Simulation summary

Q: What does r2SCAN meta-GGA give for monoclinic ordered GeS0.75Te0.25 (No. 12)?
A: The average distance from the Ge site to its 6 nearest neighbors is 2.789 angstrom.

Task: estimate the rVV10 result for monoclinic Ge2Se6Sn (No. 12).
Answer: average distance from the Ge site to its 6 nearest neighbors 2.654 angstrom

Task: estimate the HSE06 hybrid DFT result for monoclinic Ge4MgSe5 (No. 12).
Answer: average distance from the Ge site to its 6 nearest neighbors 2.817 angstrom